First-principles data

compound	symmetry	theory	states at the Fermi level [per eV per atom]
IrCuZn2	P4/mmm	r²SCAN	0.25
orthorhombic InAgLa	Imm2	r²SCAN	0.48